compound; case; functional; remark; passivation reaction energy (negative if exothermic) exchanging atoms with grey As and Ge (Fermi level at mid-gap of Ge) [eV]
Ge dangling bond (backed by three O) with As in place of the Ge near the interface of GeO2 on Ge(001); 3.6 Å into the a-GeO2 from interface 2; HSE06; "one site in one model; a nearby site is lower; a lower state of another sort isn't counted; not checked against measurements"; -0.55